DFT-r2SCAN run on Mn at the Σ5 (310)[001] symmetric tilt grain boundary in bcc Mo, substituting for Mo, 1.27 solute atoms per nm² (remark: the functionals differ on the solute's moment) finished: local magnetic moment on the Mn solute = 3.21 Bohr magnetons
r2SCAN+rVV10 run on glassy SiO2, reaction Si-O + HF → Si-F + H-O of one molecule with one Si-O bond, in the activated complex for reaction at Si in 4-fold O coordination, cleaving a typical 1.63 Å bond to O that links 2 Si at an angle of 128° (remark: a learned potential made the glass) finished: partial-Hessian imaginary frequency (remaining host atoms fixed) = 355 1/cm, Si–O distance for the scissile bond (attacked to departing atom) = 1.79 Å, separation between the Si under attack and the incoming molecule's F = 1.97 Å, distance between the F of the molecule and the transferred H = 1.29 Å, distance between the leaving O and the transferred H = 1.10 Å
r2SCAN+rVV10 run on a shorted capacitor of tetragonal (P4mm) PbTiO3 (001) between RuO2-ended SrRuO3(001) electrodes, 17 cation planes thick, ending in PbO, cubic perovskite SrRuO3 strained to fit the film, abrupt single-domain model, with Sr in place of all the outermost cations at its top interface (remark: not checked against measurements; carriers spilled into the film in r2SCAN+rVV10, so barriers and fields reflect a pinned band edge, not the interface; sensitive to spin; a band edge is near the Fermi level in r2SCAN+rVV10, so carriers may spill into the film; such voltages were far off in lab checks, mostly with the wrong sign) finished: internal bias voltage at zero displacement field (top minus bottom electron barrier height) = -0.01 V
optB88-vdW//rev-vdW-DF2 run on atomic I adsorbed on Si-terminated TaSi2(10-12) precovered with 6.5 I per nm², 1.53 nm² cell (remark: the same calculation in rev-vdW-DF2 missed its lab check on clean surfaces; the search may have missed a lower arrangement of the layer) finished: adsorbate binding energy (negative = attractive) = -1.22 eV
DFT-r2SCAN run on hexagonal elemental ruthenium in P6_3/mmc, one phosphorus atom captured by a single vacancy, P in 12-fold Ru coordination finished: lowest of the three local vibrational mode energies of P (host atoms fixed) = 12 meV, P vibrational energy ħω (middle of three modes, frozen host lattice) = 12 meV, highest of the three localised-mode energies of phosphorus (frozen host) = 19 meV
r2SCAN with semicore states run on amorphous InGaZnO4 (cooled at 270 K/ps), O atom (bonded to 2 In and 1 Zn at 1.86 to 2.06 Å), defect-free, quenched sample 4 (remark: such values missed their lab check; a learned potential made the glass) finished: C_Q (e²qQ/h) of ¹⁷O = 5.34 MHz
HSE06 ΔSCF on r2SCAN geometries run on monoclinic zirconium(IV) oxide in P2_1/c, Vac_Zr, charge -4, atom: O with 2 Zr at 1.93 to 2.02 Å, 2.2 Å from the defect (remark: such values missed their lab check) finished: O 1s core-level shift relative to the same site in the perfect crystal = -1.56 eV, O 1s binding energy minus its site-averaged value in the defect-free lattice = -1.81 eV
rev-vdW-DF2 on r2SCAN+rVV10 geometries run on glassy Al2SiO5, one He atom, deepest energy well in a single cell, centered 2.96 Å from the closest atom of the undisturbed matrix, with a closest contact of 2.97 Å between He and O (remark: not checked against measurements; a learned potential made the glass) finished: solution energy E_sol (gas-phase reference, negative = bound) = -0.06 eV
RPBE-D3//r2SCAN+rVV10 run on EtSH adsorbed on fluorinated monoclinic HfO2(-111), with 18.3 F per nm², associative (non-dissociative) adsorption at 0.76 nm⁻² (remark: not checked against measurements; the surface is metastable, as it has a lower form; a bond of the surface opens) finished: electronic adsorption energy ΔE_ads, exothermic negative = -0.64 eV
ωB97X-D3(BJ) run on gaseous MoS3, name: molybdenum trisulfide finished: zero-point energy = 0.144 eV
harmonic transition-state theory on rev-vdW-DF2 run on Al(CH3)3* + CuCl* → Al(CH3)3Cl* + Cu* on θ-CuAl2(001) (Al termination) (remark: this method missed its lab check on barriers) finished: log10 of the forward rate constant in site⁻¹ s⁻¹ at 200 °C and unit coverages = 7.8, log10 of the forward rate constant in site⁻¹ s⁻¹ at 300 °C and unit coverages = 8.6, log10 of the forward rate constant in site⁻¹ s⁻¹ at 400 °C and unit coverages = 9.1
transition-state theory on HSE06-D3(BJ)//r2SCAN+rVV10 with a ωB97M-V cluster correction run on otherwise H-covered Si(001)-2×1, reaction SiH3Cl(g) → SiH2Cl* + H* (dissociative adsorption) at the two atoms of one dimer (bare Si and bare Si), 2.36 nm² cell (remark: r2SCAN+rVV10 missed its lab check on barriers) finished: log₁₀ of the first-order rate constant for reaction from the adsorbed state, in s⁻¹, at 800 °C = 11.5, log₁₀ of the first-order rate constant for reaction from the adsorbed state, in s⁻¹, at 1000 °C = 11.6
DD-RSH-CAM run on CuAu-I GaAlAs2, Cl_As, ordered phase of the alloy (remark: a less sure level) finished: (2+/0) CTL above the VBM = 1.27 eV, (2+/0) CTL below the CBM = 0.76 eV
DFT-r2SCAN run on amorphous indium gallium zinc oxide with an atomic ratio of In:Ga:Zn = 1:2:1, O atom (bonded to 2 In, 1 Ga and 1 Zn; 3.43 Å from the defect) at interstitial H (charge +1; as a hydroxyl; nearest metals Ga at 2.5 Å, Ga at 2.5 Å, In at 2.6 Å, Ga at 2.9 Å and Ga at 3.3 Å) (remark: such values missed their lab check; a learned potential made the glass) finished: C_Q (e²qQ/h) of ¹⁷O = 2.71 MHz, EFG asymmetry parameter η = 0.85
ωB97X-D3(BJ) run on an intermediate of the gas-phase ligand exchange TaBr5 + Al(CH3)3 → Ta(CH3)Br4 + Al(CH3)2Br, singlet, with both the old and the new bonds finished: entropy change from the isolated reactants at 298 K and 1 bar = -190.0 J/(mol K), r_Ta–H (extra reactant–reactant bond) = 2.29 Å, Mayer bond order of the extra tantalum–hydrogen bond connecting the two reactant fragments = 0.12, Σq_Hirshfeld (atoms of reactant 1) = 0.04 e
HSE06 on r2SCAN geometries run on amorphous In-Ga-Zn oxide (In:Ga:Zn = 1:1:2), O atom (bonded to 2 Ga and 2 Zn at 1.84 to 2.24 Å), defect-free, quenched sample 4 (remark: such values missed their lab check; a learned potential made the glass) finished: C_Q (e²qQ/h) of ¹⁷O = -3.26 MHz
r2SCAN+rVV10 run on single Hf atom on freestanding 1H-WS2 monolayer with one S vacancy in the top S layer, as adsorbed, incident from above finished: electrons lost by Hf according to Bader charge analysis = 1.32 e, Hirshfeld moment on Hf = 0.00 Bohr magnetons, net magnetic moment (spin) = 0 Bohr magnetons, distance of closest approach between Hf and W atoms = 2.70 Å
harmonic transition-state theory on optB88-vdW//rev-vdW-DF2 run on SiH2I* → SiH2* + I* step on the Si-terminated PtSi(011) slab (axes b < a < c) (remark: the same calculation in rev-vdW-DF2 missed its lab check on barriers) finished: decadic logarithm of the forward rate coefficient in s⁻¹ at 200 °C = 9.8, decadic logarithm of the forward rate coefficient in s⁻¹ at 300 °C = 10.2, decadic logarithm of the forward rate coefficient in s⁻¹ at 400 °C = 10.6, log10(k_rev/s⁻¹) at 300 °C, per site at unit coverages = 7.8
HSE06-D3(BJ)//r2SCAN+rVV10 run on GaN(0001), with three Cl for every four top Ga atoms, etch step *GaCl2 + HF(g) → *GaCl2-F + H (on 1 N) (HF splitting its H-F bond), surface unit cell of 1.05 nm² (remark: not checked against measurements; a barrierless path may exist; a higher saddle may lie on the way; the polar slab has an unscreened field; the saddle covers only a later part of the step) finished: activation energy from the adsorbed state = 1.49 eV, transition state energy with respect to the separated reactants = 1.10 eV, effective barrier, defined as the largest rise from any state to a later state = 1.49 eV
r2SCAN+rVV10 run on bare α-Al2O3(0001), Cl atom (in CH3Cl2Si; bonded to Si, and to Al of the surface) of reacted SiMeCl3 (split into CH3Cl2Si (on Al and O) and Cl (on Al)), coverage 0.73 per nm² (remark: other products may be lower) finished: d(Cl–Si) = 2.17 Å, adsorbate–surface Cl–Al bond length = 2.38 Å, vertical distance above the highest heavy atom of the adsorbate-free surface = 2.4 Å
LAK ΔSCF on r2SCAN geometries run on amorphous In-Ga oxide (In:Ga = 3:1), O atom (neighbours Ga at 1.81 Å (which has 4 O), In at 2.04 Å (5 O), In at 2.22 Å (6 O); 2.91 Å from the defect) at an O vacancy holding one H (charge -1; as H on metal; the missing O was bonded to 1 In and 2 Ga; nearest metals Ga at 1.8 Å, In at 2.0 Å, Ga at 2.7 Å, Ga at 3.0 Å and Ga at 3.5 Å) (remark: not checked against measurements; a learned potential made the glass; it may ionize in a larger cell; metals trap two of the electrons, and in HSE06 such forms are almost never as stable as charge +1; without the cell's charged background, about 0.2 eV higher per unit of positive charge) finished: ΔBE(O 1s) relative to the O mean in the defect-free film = -0.32 eV